reaction Ru(Me-amd)2(CO)2* → Ru(Me-amd)2(CO)* + CO* on Ru(10-15) precovered with 5.9 CO per nm², 1.69 nm² cell, Me-amd: N,N'-dimethylacetamidinate by RPBE//rev-vdW-DF2 (remark: the saddle has no imaginary mode on a rigid slab; any barrier to entering the layer is left out) -> energy of the transition state relative to the gas-phase reactant 1.02 eV